formula; method; remark; Ea from the adsorbed reactant [eV]
cyclo[C(CH2CH3)(SiH)CHCHCHCH]* → cyclo[C(CH2CH3)(Si)CHCHCHCH]* + H* on Ru/Si-terminated CsCl-type RuSi(110); r2SCAN+rVV10//rev-vdW-DF2; the same calculation in rev-vdW-DF2 missed its lab check; 0.71
breakdown of Ti(HBr)(NH)Br already adsorbed on N/Ti-terminated TiN(100) into Ti(NH)Br* and HBr*; r2SCAN+rVV10//rev-vdW-DF2; "the same calculation in rev-vdW-DF2 missed its lab check; freeing the products takes more than this barrier; a reactant or product has no intact minimum"; 0.04